Calculated properties

crystal & symmetry & system & theory & remark & result & observed \\
\hline
WNiP$_{2}$ & #194 & (10-10) surface plane, slab thickness = 14.4 Å & PBEsol & - & work function 5.1 eV & - \\
Y3PS2 & P-3m1 & - & PBEsol & - & formation energy per atom -2.1 eV per atom & - \\
ZnTi & #123 & Ta at the Ti position (TaTi), 1 out of 16 & PET-OMat-S (machine-learned potential) & - & substitutional energy 0.4 eV & - \\
ordered Zr$_{0.5}$Ti$_{0.5}$SnTe$_{4}$ & #12 & - & rev-vdW-DF2 & - & near-Fermi-level density of states (DOS, window half-width ≈ 0.4 eV) 0.549 states/eV per atom; ΔH$_{mix}$ relative to Zr$_{3}$TiTe$_{8}$ (R-3m) and Sn$_{3}$TiTe$_{8}$ (R-3m) 11.11 meV/atom & - \\
ScBi3Se6 & P21/m & - & PET-OMAD-S (machine-learned potential) & - & shear modulus (VRH average) 12.70 GPa; Young's modulus (Voigt–Reuss–Hill average) 34.27 GPa; VRH Poisson's ratio 0.349; polycrystalline longitudinal elastic wave velocity v$_{l}$ 2.771 km/s; transverse wave speed c$_{T}$ in a polycrystalline solid 1.335 km/s; θ$_{D}$ from the mean sound velocity 149.5 K & - \\
Cu$_{2}$NiCo & #166 & (11-20) surface plane, slab thickness = 3.7 Å & HSE06 & doubtful: it includes the strain energy of another functional's geometry & surface energy σ 1.7 J/m2 & - \\
Mo$_{3}$Nb$_{2}$Hf$_{3}$C$_{4}$ & #156 & Ta at the Nb position (TaNb) (next to 3 Hf, 3 Mo and 6 Nb), doped with 25% tantalum & SG4 & - & near-Fermi-level density of states (DOS, window half-width ≈ 0.4 eV) 0.694 states/eV per atom & - \\
Al$_{3}$PdRh$_{2}$ & #123 & Hg at the Al position (HgAl) (8-fold site), doped with 16.7% mercury & MS-PBEl & - & near-Fermi-level density of states (DOS, window half-width ≈ 0.4 eV) 0.305 states/eV per atom & - \\
UGeO$_{4}$ & #88 & - & PBEsol & - & a-axis length 5.087 Å; lattice parameter c 10.98 Å & a = 5.08, c = 11.23 Å (scheelite) \\
Y2Ni4SnGe3 & P-4m2 & neutral Ge interstitial, 30-atom cell, from the pure elements & MACE-MPA-0 (machine-learned potential) & - & formation energy 1.8 eV & - \\
SnPt$_{3}$La & #99 & - & PBEsol & - & near-Fermi-level density of states (DOS, window half-width ≈ 0.4 eV) 0.405 states/eV per atom & - \\
ordered In$_{0.2}$Ga$_{0.2}$Al$_{0.6}$P & #1 & neutral Al vacancy defect (VAl) (site 2 of 3), 40-atom supercell & PBEsol & doubtful: the moment doesn't fit the electron count, so bands are partly filled on this k-mesh & total spin moment m$_{s}$ of the cell 0.570 μ_B; largest on-site spin moment 0.125 μ_B & - \\
Ag$_{14}$PdPt & #38 & neutral Pt-on-Ag antisite defect (PtAg) (site 5 of 7), 32-atom supercell, elemental reference states & r²SCAN+SOC & doubtful: it includes the strain energy of another functional's geometry & formation energy 0.0 eV & - \\
Fe & - & (0001) film, about 8 Å thick, with Ag for the outermost Fe & r2SCAN & - & near-Fermi-level density of states (DOS, window half-width ≈ 0.2 eV) 0.533 states/eV per atom; spin polarization P close to the Fermi level -53.21 %; largest on-site spin moment 2.672 μ_B & - \\
SnAuSb$_{2}$ & #122 & - & r²SCAN+D3(BJ) & - & near-Fermi-level density of states (DOS, window half-width ≈ 0.2 eV) 0.492 states/eV per atom & - \\
PdRhFe$_{2}$ & #123 & - & HSE06 & - & near-Fermi-level density of states (DOS, window half-width ≈ 0.4 eV) 0.398 states/eV per atom; largest on-site spin moment 3.624 μ_B & - \\
AlGa$_{2}$P$_{2}$Sb & #8 & - & SCAN & - & computed energy band gap 1.0 eV & - \\
Cr$_{2}$V$_{3}$ & #139 & - & optB86b-vdW & - & near-Fermi-level density of states (DOS, window half-width ≈ 0.2 eV) 1.179 states/eV per atom & - \\
MoTiN$_{2}$ & #164 & - & SevenNet-l3i5 (machine-learned potential) & - & formation energy per atom -1.0 eV per atom & - \\
KCuHfS3 & Cmcm & neutral Cu-on-Hf antisite, 36-atom cell & PBEsol & doubtful & total spin moment m$_{s}$ of the cell 0.279 μ_B; largest on-site spin moment 0.089 μ_B & - \\
NiPt$_{2}$Co & #139 & - & MVS & - & net magnetic moment μ 1.0 Bohr magnetons per atom & - \\
Ag$_{3}$KClF$_{5}$ & #6 & - & r2SCAN & - & near-Fermi-level density of states (DOS, window half-width ≈ 0.4 eV) 0.406 states/eV per atom & - \\
TiNbC & R-3m & neutral Nb vacancy, 24-atom cell & PBEsol & - & near-Fermi-level density of states (DOS, window half-width ≈ 0.4 eV) 0.631 states/eV per atom & - \\
tricopper silicide & #12 & Zn at the Si position (ZnSi), 1 out of 8 & HSE06 & - & near-Fermi-level density of states (DOS, window half-width ≈ 0.4 eV) 0.236 states/eV per atom & - \\